Simulation summary

SnGeSe₄ (I4̄), 1/1 SL
functional: r²SCAN
median optical transition energy: 4.917 eV

CsCN (R3m)
functional: r²SCAN
median optical transition energy: 11.38 eV

Zn₂YLaAs₂O₂ (P4mm), 1/1 SL
functional: DD-r2SCANH
median optical transition energy: 4.977 eV

PbS₂ (Pnnm)
functional: HSE
median optical transition energy: 4.902 eV

CuRbC₂ (P4₂/mmc)
functional: MS-PBEl
median optical transition energy: 4.683 eV

GaInPSb (P222₁)
functional: HSE12
median optical transition energy: 4.349 eV

Ti₂PbBaO₆ (P4mm), 2/2 SL
functional: GGA-PBEsol
median optical transition energy: 5.758 eV

Y₂C₃N₆ (C2/m)
functional: HSE
median optical transition energy: 8.247 eV

Rb₃Cs₃TeSe₅ (P31m), 2/2 SL
functional: HSE
median optical transition energy: 6.917 eV

GaPO₄ (I4̄)
functional: r²SCAN
median optical transition energy: 13.02 eV

K2ScInO4 (P-3m1), 1 + 1 superlattice
functional: DD-RSH-CAM
median optical transition energy: 11.35 eV

AlAs (P42/mnm)
functional: GGA-PBEsol
median optical transition energy: 4.209 eV

SnPb₃Se₂Te₂ (Cm)
functional: HSE
median optical transition energy: 2.555 eV

CdCN₂ (R3̄m)
functional: r2SCAN+D3(BJ)
median optical transition energy: 7.500 eV

Ga2Se2Te (I41md)
functional: HSE
median optical transition energy: 5.932 eV

Ge4SeSTe2 (Pm), 2 + 2 superlattice
functional: rev-vdW-DF2
median optical transition energy: 2.295 eV

SnCdCuAgS₄ (I4̄)
functional: revPBE0
median optical transition energy: 6.499 eV

AuCuRb₂C₄ (P4/mmm), 3/3 SL
functional: HSE
median optical transition energy: 6.353 eV

InScN₂ (Cmmm), 1/1 SL
functional: GAM
median optical transition energy: 5.307 eV

GeSe₂ (I4̄2d)
functional: evGW@r2SCAN
median optical transition energy: 6.364 eV

Mg₂BaSb₂ (I4/mmm)
functional: GGA-PBEsol
median optical transition energy: 2.802 eV

ZnMgC (P4/nmm), 3/3 SL
functional: GGA-PBEsol
median optical transition energy: 4.114 eV

LiBS₂ (I4̄2d)
functional: DSH
median optical transition energy: 8.443 eV

Mg₄CaBaSb₄ (Cmme), 2/2 SL
functional: r²SCAN
median optical transition energy: 3.331 eV